Computed values

orthorhombic GeSc2Se3S (Imm2)
functional: DFT (LDA)
remark: doubtful: it includes the strain energy of another functional's geometry
mixing enthalpy with respect to I-4m2 GeSc2Se4 and I-4m2 GeSc2S4: 5.483 meV/atom